Computed values

SrLaCu2As2 (strontium lanthanum copper arsenide) in P-3m1, in the unit cell of SrLaPt2As2; r2SCAN; resistivity times mean free path, ρλ (along c): 167.9 10⁻¹⁶ Ω m²
HfNb2N (hafnium niobium nitride) in P4/nmm; HSE06; volume: 15 Å³/atom